## 4H-SiC, Pd on the Si site, 4H polytype, charge -1, spin 3/2, on the hexagonal site of Si, about C3v symmetry, nucleus: C with 3 Si at 1.84 Å and 1 Pd at 2.08 Å, 2.08 Å from the atom with the most spin, mean of 3 alike
PBEsol on HSE06 geometries results
¹³C isotropic hyperfine parameter a_iso: 8.80 MHz
¹³C anisotropic hyperfine parameter b (A∥ = a + 2b): 7.54 MHz
∫(ρ↑ − ρ↓) dV over the atom's Voronoi cell: 0.302 electrons

## diamond (C), substitutional Cd, charge 0, spin 1, about C3v symmetry, nucleus: C with 4 C at 1.48 to 1.56 Å, 1.48 Å from the atom with the most spin, mean of 3 alike
DD-PBE0 on HSE06 geometries results
¹³C isotropic hyperfine parameter a_iso: -8.33 MHz
¹³C anisotropic hyperfine parameter b (A∥ = a + 2b): 0.66 MHz
∫(ρ↑ − ρ↓) dV over the atom's Voronoi cell: -0.003 electrons